Relaxed structures from a DFT study of interstitial O near the interface of amorphous La2O3 on amorphous SiO2

They can include metastable forms and reference structures, such as a clean host or a free molecule. Learned potentials proposed many of the starting structures, and made any amorphous part.

A periodic cell (La72O249Si70, charge +1, net moment 1 μB), relaxed in HSE06:
391
Lattice="11 11 0 -11 11 0 0 0 26.0342" pbc="T T T"
O 4.557 16.775 0.009
Si 1.352 3.87 0.069
La -6.055 10.419 0.075
La 4.877 10.456 0.071
Si 1.364 14.886 0.071
O -5.274 8.093 0.274
O 5.671 8.113 0.272
O 0.956 8.167 0.312
O 0.994 19.189 0.347
La 1.32 11.866 0.445
La -9.653 11.859 0.483
O -3.585 10.803 0.601
O 7.411 10.806 0.582
La -2.294 2.989 0.776
O 2.718 3.328 0.837
O -1.024 11.401 0.837
O 9.974 11.421 0.827
La -2.261 14.003 0.752
O 0.11 3.255 0.902
La -0.672 6.44 0.888
O 0.115 14.246 0.873
O 2.724 14.357 0.852
La -0.666 17.47 0.9
O -7.931 10.516 1.1
O 2.996 10.476 1.097
La 2.811 7.029 1.364
La 2.808 17.993 1.41
O -4.922 14.285 1.528
O 6.096 14.274 1.556
O -2.217 4.952 2.2
O -2.187 15.952 2.184
La 7.224 9.009 2.436
O 5.359 10.606 2.424
O -1.485 8.224 2.54
La -3.729 8.966 2.529
O -5.573 10.557 2.457
O 0.928 6.133 2.572
O 0.9 17.135 2.592
O -1.521 19.269 2.554
La -4.514 16.339 2.733
La -4.538 5.296 2.815
O -2.397 13.038 2.833
O 4.117 5.71 2.903
O 1.277 11.919 2.925
O 8.581 13.025 2.85
O -9.716 11.836 2.981
O 4.101 16.695 2.955
La 2.748 3.842 3.293
La -0.92 11.04 3.293
La 10.031 11.028 3.276
La -4.657 12.585 3.34
La 2.703 14.814 3.344
O -8.21 8.301 3.383
O 2.81 8.306 3.353
La 6.333 12.538 3.429
La -7.798 10.592 3.455
La 3.103 10.615 3.454
O 6.395 7.484 3.962
O -4.609 7.462 4.053
O -6.955 13.201 4.09
O 4.062 13.225 4.099
La -1.38 3.879 4.195
La 0.154 7.529 4.194
La -1.417 14.878 4.21
La 0.114 18.543 4.228
O 7.871 10.286 4.321
O -3.002 10.165 4.425
O -4.057 15.097 4.505
O 6.952 15.003 4.559
O 0.997 3.663 4.8
La 4.03 7.1 4.896
O 0.423 9.787 4.861
O 0.954 14.654 4.88
O -0.882 1.645 5.024
La -7.013 7.125 4.965
O -0.905 12.612 5.044
O 0.144 20.773 4.981
O 3.57 4.896 5.593
O -0.983 5.759 5.62
O -4.611 12.466 5.641
O 3.534 15.903 5.615
O -1.056 16.794 5.609
La 1.274 1.507 5.659
O 6.252 12.364 5.811
La 1.201 12.52 5.818
O 1.799 7.304 6.033
La 7.405 8.503 6
O -8.062 10.669 5.957
O 2.995 10.779 6.047
La -3.617 8.496 6.123
La -5.669 14.456 6.129
O 1.754 18.359 6.076
La 5.302 14.476 6.171
La -2.577 11.961 6.446
La 8.446 11.964 6.415
La 1.416 5.073 6.71
O 5.295 8.103 6.759
La 1.402 16.131 6.751
O -5.793 8.176 6.868
La 1.4 9.377 6.972
La 1.256 20.439 7.044
O 1.516 2.715 7.64
O -2.266 3.03 7.582
O -3.666 10.284 7.623
O 7.34 10.277 7.575
La 4.934 10.673 7.553
O -2.305 14.067 7.566
La -6.2 10.489 7.708
O -0.308 11.016 7.692
O 1.452 13.793 7.749
La -2.238 16.589 7.737
La -2.202 5.562 7.772
O 10.509 11.222 7.834
O -2.232 18.879 7.78
O -2.176 7.879 7.854
O -4.767 4.942 7.999
O -4.779 15.936 8.019
O -5.98 12.991 8.229
O 4.948 13.041 8.287
O -0.096 5.131 8.565
O 3.091 9.411 8.61
O -0.133 16.247 8.582
O -8.25 9.906 8.652
O 2.868 16.423 8.824
O 2.875 5.368 8.863
La 4.8 6.764 8.859
La -6.2 6.797 9.044
La -0.451 2.543 9.075
La -1.699 9.83 9.146
La 9.203 9.752 9.155
La -4.012 13.939 9.23
La -0.472 13.875 9.211
La 6.998 13.989 9.233
La -7.845 13.874 9.318
La 3.134 14.027 9.363
O 5.087 9.256 9.625
O -5.87 9.146 9.79
O -2.12 12.346 10.011
O -2.526 4.641 10.075
O 8.725 12.352 10.059
O -2.456 15.5 10.115
La 1.07 5.814 10.387
La 1.116 17.139 10.417
O 0.179 8.896 10.482
O 0.009 19.526 10.453
O 1.111 3.559 10.644
O 1.116 14.731 10.724
La 2.359 9.876 10.779
O 2.527 12.215 10.828
O 3.173 7.228 10.917
La -8.172 9.812 10.873
O -8.364 12.19 10.854
O 6.063 6.56 11.022
O -4.959 6.603 11.103
O 3.116 18.309 11.082
O 8.359 9.726 11.342
O -2.543 9.829 11.428
O -4.489 13.34 11.532
O 6.474 13.734 11.537
O -6.837 14.752 11.459
O 4.032 14.894 11.56
La 6.208 8.794 11.691
La -4.663 8.86 11.671
O 3.67 8.143 11.932
La -3.082 5.293 12.101
La -3.003 16.361 12.082
La 8.182 12.047 12.213
La -2.458 12.159 12.199
O -6.217 10.496 12.448
Si -5.629 14.121 12.356
Si 5.288 14.338 12.433
La 1.998 2.538 12.538
O 5.789 11.005 12.482
La 1.969 13.662 12.538
O -0.338 6.287 12.563
O -0.354 17.306 12.626
La -0.804 19.776 12.592
La -0.812 8.753 12.665
La 4.258 6.013 12.783
La 4.153 17.211 12.805
O -0.029 12.54 12.89
O 0.07 1.484 13.007
O -9.509 9.669 13.027
O 1.384 9.683 13.019
O 1.906 5.044 13.106
O -5.009 15.401 13.123
O -2.261 3.303 13.208
O -2.203 14.396 13.227
O 1.911 16.096 13.205
O -2.866 7.557 13.348
O 5.855 15.596 13.253
O -2.847 18.593 13.336
O -6.414 13.061 13.352
O 4.589 13.198 13.413
Si -6.333 11.459 13.71
Si 4.976 11.63 13.703
Si 0.545 5.629 13.761
Si 0.54 16.676 13.826
O 5.681 7.608 13.876
O -5.357 7.758 13.884
O 9.42 10.757 13.889
O -1.347 10.693 14.018
O 3.527 10.943 13.972
Si 2.118 10.204 14.334
Si -0.461 0.807 14.373
O -7.787 11.251 14.415
Si -0.301 11.861 14.351
Si -9.038 10.193 14.465
O -0.312 4.503 14.567
Si -3.907 7.752 14.587
Si 7.119 7.752 14.582
O -0.286 15.542 14.649
Si -1.601 3.484 14.656
O -5.01 11.313 14.659
Si -1.561 14.525 14.692
O 0.952 6.825 14.85
O 0.924 17.862 14.921
O 1.126 11.337 15.008
O 5.996 11.593 14.965
O -10.251 11.027 15.176
O -1.001 13.081 15.222
O -1.096 2.054 15.258
O -8.504 8.914 15.327
O 2.485 8.931 15.278
O -3.637 9.176 15.343
O 7.25 9.228 15.263
O 3.504 6.362 15.388
O 3.495 17.377 15.437
O -2.744 4.141 15.631
O -3.634 6.621 15.722
Si 2.218 7.395 15.682
O -2.72 15.129 15.678
O -3.537 17.652 15.737
Si 2.201 18.394 15.752
Si -4.325 10.514 15.901
Si 6.678 10.54 15.99
O -5.338 15.838 16.164
O 5.63 15.78 16.22
Si -3.769 5.152 16.364
Si -3.734 16.185 16.374
Si 4.237 5.458 16.585
O -3.221 11.441 16.642
Si 4.218 16.439 16.614
O 7.862 11.293 16.789
O -5.511 10.175 16.942
O 3.145 4.323 16.963
O 5.478 10.126 16.985
O 3.101 15.324 16.978
O 2.082 7.408 17.298
O 2.064 18.387 17.364
O 1.008 2.871 17.722
O 0.973 13.893 17.743
O 4.457 6.47 17.824
O -3.369 5.143 17.949
O 4.448 17.438 17.864
Si -2.722 12.163 17.996
O -3.387 16.171 17.969
O -1.061 1.314 18.144
Si 8.333 12.124 18.081
O -1.114 12.352 18.078
Si 2.416 3.52 18.167
O -3.435 13.602 18.187
O 7.618 13.572 18.178
Si 2.383 14.532 18.191
Si 3.295 7.46 18.39
Si 3.303 18.451 18.422
Si -5.801 9.859 18.49
Si 5.189 9.854 18.534
O -7.096 8.92 18.579
O 3.888 8.921 18.625
O -7.553 13.358 18.593
O 3.412 13.364 18.61
Si -0.205 2.545 18.753
Si -0.25 13.548 18.752
O -1.195 3.826 18.886
Si -2.816 3.93 18.87
O -1.236 14.828 18.918
Si -2.855 14.947 18.892
O -4.484 9.134 19.134
O 6.522 9.154 19.167
O -6.137 11.231 19.279
O 4.85 11.239 19.297
O -3.134 11.324 19.296
O 1.993 4.489 19.401
O 7.896 11.359 19.422
O 1.976 15.508 19.427
O 2.786 6.92 19.794
Si -7.209 12.317 19.777
Si 3.774 12.323 19.789
O 2.811 17.937 19.842
Si -3.375 9.925 20.02
Si 7.626 9.928 20.071
O 0.399 2.18 20.22
O -1.93 9.222 20.245
O 0.352 13.153 20.211
O 9.062 9.202 20.276
O -8.544 11.553 20.268
O 2.44 11.556 20.279
O -3.316 4.048 20.404
O -3.368 15.065 20.42
Si 2.503 5.521 20.529
Si 2.5 16.533 20.558
O -6.591 13.205 20.985
O 4.402 13.207 20.992
O 3.863 4.862 21.093
Si -9.873 12.012 21.084
Si 1.112 12.017 21.093
O 3.853 15.86 21.117
O 0.353 8.21 21.199
O 0.071 10.801 21.202
O 0.345 19.211 21.237
O 0.076 21.803 21.169
Si -0.719 9.409 21.329
Si -0.719 20.418 21.343
O -4.106 10.216 21.423
O 6.872 10.184 21.464
O 1.49 5.924 21.736
O 1.487 16.931 21.767
Si -6.6 14.559 21.861
Si 4.417 14.56 21.867
Si -3.517 3.817 21.983
Si -3.544 14.825 22.001
Si 1.357 7.479 22.241
O 2.886 8.076 22.234
O 5.906 14.886 22.344
Si 1.355 18.485 22.275
O 2.882 19.084 22.252
O -5.12 14.874 22.381
O -9.347 12.537 22.524
O 1.651 12.572 22.519
O -2.993 13.372 22.501
O 8.008 13.361 22.499
O -2.82 4.997 22.82
O -1.43 9.388 22.767
O -2.85 16.009 22.832
O -1.426 20.438 22.785
Si -4.669 10.1 22.895
Si 6.319 10.098 22.937
O -6.219 9.683 23.059
O 4.768 9.685 23.104
O -7.505 14.345 23.188
O 3.544 14.331 23.213
Si -7.105 8.377 23.454
Si 3.883 8.365 23.453
O -4.605 11.54 23.631
O 6.376 11.55 23.644
O 0.846 7.769 23.742
O -3.815 9.018 23.732
O -6.085 7.196 23.836
O 4.914 7.189 23.825
O 7.189 9.028 23.772
Si -8.534 13.189 23.768
Si 2.48 13.198 23.769
O 0.86 18.783 23.78
Si -3.437 12.66 23.9
Si 7.557 12.661 23.901
O -1.999 7.122 24.049
Si -2.237 8.696 23.951
O -1.977 18.14 24.007
Si -2.226 19.715 23.956
Si -2.684 5.664 24.285
Si -2.673 16.696 24.283
O -2.193 11.879 24.606
O 8.801 11.87 24.592
O 1.36 2.966 24.686
O 1.387 13.996 24.68
O -7.922 8.709 24.828
O 3.049 8.678 24.821
O -10.013 10.348 24.786
O 0.966 10.332 24.754
O -7.609 12.35 24.788
O 3.371 12.328 24.798
Si 1.345 8.819 24.938
O -4.01 13.72 24.938
O 6.988 13.723 24.94
O -4.131 5.943 24.995
O -4.1 17.007 25.023
Si 1.376 19.835 24.967
O -1.788 4.888 25.33
Si -5.464 6.827 25.314
Si 5.531 6.84 25.309
O -1.775 15.917 25.324
O -1.814 9.317 25.376
O 9.201 9.313 25.391
La -6.147 14.488 25.693
La 4.869 14.502 25.736
O 1.366 5.445 25.939
Si -2.159 10.829 25.896
Si 8.844 10.835 25.889
O 4.567 5.766 26.022
O 1.357 16.462 25.954

A periodic cell (La72O249Si70), relaxed in HSE06:
391
Lattice="11 11 0 -11 11 0 0 0 26.0342" pbc="T T T"
Si 1.456 14.869 0.037
La -5.959 10.431 0.068
La 4.897 10.451 0.096
O 4.661 16.749 0.053
Si 1.278 3.912 0.185
O -5.274 8.11 0.25
O 5.642 8.106 0.265
O 0.957 8.223 0.277
O 0.94 19.174 0.331
La -9.608 11.829 0.48
La 1.362 11.833 0.451
O -3.534 10.717 0.597
O 7.424 10.884 0.588
La -2.339 3.069 0.731
O -1.001 11.431 0.804
O 10 11.431 0.83
La -2.117 13.944 0.78
O 2.786 14.3 0.833
O 2.68 3.378 0.884
La -0.741 6.572 0.871
O 0.188 14.278 0.852
La -0.633 17.384 0.898
O 0.076 3.312 1.095
O 3.002 10.376 1.084
O -7.857 10.493 1.058
La 2.754 7.083 1.38
O 6.181 14.236 1.428
La 2.846 18.073 1.375
O -5.35 14.413 1.767
O -2.247 5.063 2.099
O -2.129 15.83 2.215
O -5.507 10.617 2.444
O 5.339 10.662 2.43
La 7.264 9.057 2.465
O -1.651 18.967 2.451
O 0.771 6.13 2.581
O -1.428 8.4 2.57
La -3.71 8.984 2.597
O 0.978 17.128 2.579
La -4.619 5.324 2.727
O 1.239 11.839 2.829
O -2.437 13.005 2.829
La -4.399 16.48 2.763
O 4.249 5.96 2.891
O -9.639 11.72 2.92
O 8.683 13.148 2.876
O 4.043 16.747 2.903
La 3.213 3.915 3.252
O -8.084 8.336 3.341
La -0.922 11.007 3.291
La 10.133 11.115 3.307
La 2.584 14.967 3.324
O 2.655 8.294 3.39
La -7.696 10.557 3.416
La -4.659 12.648 3.419
La 6.485 12.61 3.378
La 3.111 10.608 3.465
La -0.767 3.988 3.788
O -4.61 7.446 4.06
O 6.46 7.583 4.053
La 0.282 7.629 4.229
O 7.96 10.371 4.213
La -0.04 18.412 4.245
O -7.018 13.061 4.268
La -1.517 14.809 4.346
O 6.242 14.881 4.289
O 3.487 13.125 4.41
O -3.033 10.15 4.499
O -4.068 15.182 4.493
O 1.4 3.758 4.637
O 0.852 14.74 4.835
O 0.435 9.908 4.897
O -0.571 1.762 4.963
La -7.038 7.099 4.977
La 4.118 7.256 4.957
O -0.858 12.599 5.047
O -0.106 20.589 4.984
O -0.753 5.622 5.484
La -9.346 12.634 5.544
O 3.403 15.941 5.549
O 3.818 5.027 5.564
La 1.388 12.557 5.61
O 6.47 12.497 5.677
O -4.425 12.63 5.661
O -1.184 16.809 5.671
O -8.057 10.62 6.015
O 3.125 10.563 6.008
O 1.678 18.326 5.992
O 1.873 7.373 6.09
La 7.554 8.564 6.098
La 4.998 14.252 6.118
La -3.665 8.442 6.155
La 8.629 12.063 6.316
La -5.506 14.567 6.282
La -2.48 11.849 6.485
La 1.609 5.131 6.689
La 1.367 16.128 6.782
O -5.819 8.144 6.923
O 5.428 8.146 6.88
La 1.24 20.415 6.985
La 1.372 9.467 7.061
O -4.445 4.652 7.504
O 7.528 10.382 7.534
O 1.738 2.77 7.554
O -2.038 2.975 7.639
O 1.668 13.733 7.623
O -2.231 14.009 7.603
La -1.971 5.488 7.655
O -2.076 7.828 7.704
O -3.714 10.22 7.658
La 4.914 10.472 7.724
La -6.19 10.426 7.835
O -0.408 11.089 7.872
O 10.65 11.212 7.881
La -2.241 16.569 7.896
O -2.174 18.895 7.937
O -4.692 15.891 8.11
O 5.035 12.815 8.307
O -5.907 12.963 8.285
O 5.401 15.698 8.388
O 0.055 5.173 8.508
O -8.187 9.245 8.64
O -0.144 16.086 8.627
O 2.867 9.754 8.694
O 2.996 5.389 8.801
O 2.714 16.461 8.881
La -0.207 2.471 9.012
La -0.317 13.581 9.039
La 4.884 6.802 9.07
La -6.51 7.029 9.146
La 7.097 13.892 9.148
La -1.706 9.665 9.2
La 9.269 9.857 9.214
La -3.9 13.85 9.323
La -7.722 13.982 9.314
La 3.305 13.996 9.34
O 5.268 9.117 9.823
O -5.843 9.289 9.87
O -2.693 4.744 9.963
O -2.065 12.356 10.071
O 8.948 12.392 10.094
O -2.544 15.551 10.2
La 1.177 6.026 10.389
O -0.026 8.458 10.49
La 1.092 16.902 10.48
O 1.187 3.653 10.631
O -8.542 12.157 10.644
O 0.133 19.818 10.614
O 1.158 14.556 10.659
O 2.711 12.204 10.844
La -8.447 9.753 10.864
La 2.945 9.828 10.892
O 3.197 7.235 11.113
O 6.101 6.556 11.158
O -5.054 6.721 11.176
O 3.051 18.277 11.158
O -2.535 9.81 11.437
O 8.447 9.853 11.453
O 6.507 13.504 11.49
O -6.822 14.726 11.491
O -4.492 13.284 11.623
O 4.093 14.831 11.552
La 6.391 8.822 11.747
La -4.716 8.957 11.77
La -3.084 5.406 12.006
La -2.408 12.138 12.248
La 8.496 12.212 12.236
La -3.001 16.323 12.19
La 1.966 2.547 12.43
O 4.883 10.537 12.429
Si -5.635 14.094 12.421
Si 5.364 14.218 12.372
O -6.388 10.481 12.518
La 2.025 13.549 12.507
O -0.33 6.24 12.592
La -0.746 8.704 12.646
O -0.414 17.252 12.661
La -0.766 19.796 12.701
La 4.242 6.046 12.757
La 4.209 17.144 12.801
O 0.01 1.505 13.047
O 1.55 9.712 13.021
O 0.047 12.469 13.042
O -9.521 9.764 13.143
O -2.189 3.454 13.183
O 1.919 4.982 13.163
O -5.033 15.373 13.19
O 5.961 15.494 13.152
O 1.864 16.037 13.156
O -2.189 14.342 13.31
O -2.86 7.601 13.378
O -6.482 13.046 13.383
O 4.653 13.089 13.358
O -2.842 18.595 13.382
Si 4.759 11.491 13.697
Si 0.563 5.602 13.784
Si -6.382 11.453 13.773
Si 0.516 16.617 13.831
O 5.667 7.627 13.926
O -5.363 7.733 13.938
O -1.457 10.682 14.011
O 9.458 10.749 14.004
O 3.335 11.219 14.429
Si -0.451 0.838 14.46
Si 2.066 10.186 14.459
Si -0.366 11.773 14.456
Si 7.114 7.702 14.626
Si -3.903 7.767 14.617
Si -9.034 10.243 14.589
O -7.754 11.25 14.617
O -4.999 11.306 14.645
O 6.1 11.329 14.625
Si -1.598 3.558 14.671
O -0.289 4.535 14.674
O -0.283 15.505 14.714
O 0.977 6.831 14.835
Si -1.545 14.469 14.771
O 0.912 17.836 14.896
O 0.902 11.059 15.214
O -1.148 2.101 15.263
O 2.566 8.869 15.282
O -10.226 11.128 15.284
O -1.016 13.024 15.321
O 3.518 6.301 15.396
O -8.583 8.918 15.425
O 7.326 9.114 15.41
O -3.673 9.177 15.412
O 3.468 17.379 15.423
O -2.778 4.146 15.634
O -3.62 6.636 15.747
Si 2.246 7.347 15.685
O -3.547 17.55 15.726
O -2.701 15.057 15.774
Si 2.163 18.372 15.76
Si -4.336 10.542 15.923
Si 6.702 10.505 15.895
O -5.337 15.748 16.208
O 5.604 15.795 16.173
Si -3.796 5.167 16.354
Si -3.743 16.113 16.419
Si 4.243 5.398 16.593
Si 4.193 16.442 16.595
O 7.816 11.375 16.68
O -3.224 11.47 16.656
O 5.456 10.239 16.89
O 3.146 4.275 16.985
O -5.527 10.272 16.984
O 3.076 15.325 16.958
O 2.087 7.35 17.299
O 2.031 18.313 17.377
O 0.996 2.857 17.734
O 4.473 6.427 17.82
O 0.901 13.955 17.758
O -3.42 5.157 17.943
O 4.439 17.43 17.85
Si 8.295 12.144 18.009
Si -2.752 12.171 18.029
O -3.423 16.157 18.024
O -1.098 1.326 18.095
O -1.148 12.369 18.148
O 7.579 13.587 18.15
Si 2.396 3.51 18.193
O -3.481 13.598 18.249
Si 2.344 14.547 18.172
Si 3.32 7.441 18.361
Si 5.184 9.883 18.431
Si 3.289 18.438 18.408
O -7.138 8.923 18.517
O 3.908 8.916 18.511
Si -5.852 9.881 18.507
O 3.35 13.35 18.563
Si -0.244 2.546 18.731
O -7.595 13.353 18.678
O -1.224 3.837 18.837
Si -2.844 3.941 18.838
Si -0.286 13.576 18.8
O -1.297 14.829 19.029
Si -2.917 14.939 18.967
O 6.517 9.17 19.06
O -4.548 9.13 19.157
O 4.829 11.241 19.234
O -3.187 11.309 19.308
O 7.868 11.351 19.338
O 1.964 4.518 19.394
O -6.219 11.205 19.364
O 1.989 15.527 19.418
Si 3.752 12.318 19.735
O 2.831 6.942 19.789
Si -7.273 12.309 19.864
O 2.843 17.948 19.852
Si -3.421 9.911 20.03
Si 7.611 9.922 19.998
O 0.32 2.186 20.215
O -1.971 9.209 20.233
O 9.053 9.21 20.227
O 2.435 11.537 20.249
O 0.377 13.18 20.232
O -3.326 4.064 20.372
O -8.618 11.569 20.362
Si 2.509 5.545 20.511
O -3.476 15.045 20.486
Si 2.507 16.543 20.557
O 4.398 13.213 20.92
Si 1.034 1.051 21.133
O 3.862 4.86 21.066
O 0.051 10.807 21.137
Si 1.117 12.004 21.075
O -6.656 13.192 21.08
O 3.847 15.861 21.135
O 0.336 8.219 21.169
O 0.353 19.245 21.204
O -0.01 21.834 21.222
Si -0.738 9.417 21.292
Si -0.754 20.413 21.33
O 6.86 10.146 21.399
O -4.134 10.204 21.444
O 1.496 5.952 21.715
O 1.469 16.945 21.743
Si 4.426 14.539 21.833
Si -3.504 3.82 21.948
Si -6.685 14.575 21.913
Si -3.643 14.838 22.074
Si 1.356 7.507 22.212
O 2.881 8.113 22.195
O 5.917 14.856 22.306
Si 1.341 18.498 22.254
O 2.874 19.077 22.261
O 8.065 13.372 22.438
O 1.671 12.515 22.509
O -5.215 14.859 22.494
O 1.507 1.629 22.571
O -3.072 13.411 22.614
O -1.433 9.432 22.736
O -2.819 5.009 22.777
O -1.476 20.35 22.759
Si -4.68 10.082 22.922
Si 6.314 10.125 22.882
O -2.955 16.053 22.865
O 4.756 9.734 23.038
O -6.222 9.647 23.113
O 3.33 3.454 23.194
O 3.572 14.27 23.182
Si 3.888 8.408 23.406
Si -7.121 8.338 23.479
O 6.414 11.588 23.556
O 0.848 7.797 23.712
O -3.793 9.016 23.747
O -4.644 11.518 23.673
O -6.1 7.151 23.846
O 4.937 7.243 23.778
O 7.15 9.069 23.768
Si 7.596 12.684 23.842
Si 2.512 13.14 23.752
Si -8.663 13.286 23.808
O 0.815 18.779 23.752
Si -2.206 8.702 23.919
O -1.95 7.131 23.961
Si -3.491 12.642 23.99
Si -2.278 19.719 23.98
O -2.08 18.142 24.126
Si -2.639 5.681 24.234
Si -2.767 16.685 24.341
O -2.211 11.846 24.599
O 8.824 11.909 24.58
O 0.979 10.365 24.699
O 1.435 13.963 24.658
O 1.239 2.999 24.794
O -7.959 8.64 24.84
O 3.056 8.702 24.774
O -10.003 10.334 24.774
O 3.411 12.282 24.781
O -7.687 12.449 24.782
O 7.019 13.775 24.843
Si 1.359 8.853 24.897
O -4.065 6 24.965
Si 1.342 19.811 24.954
O -4.068 13.617 25.115
O -4.209 16.93 25.085
O -1.734 4.907 25.271
Si -5.424 6.823 25.313
Si 5.45 6.852 25.293
O -1.748 9.291 25.349
O -1.847 15.872 25.332
O 9.181 9.367 25.377
La -6.215 14.543 25.731
La 4.895 14.479 25.669
O 4.394 5.822 25.932
Si -2.12 10.795 25.886
Si 8.856 10.885 25.888
O 1.469 16.441 25.91
O 1.285 5.48 26.007
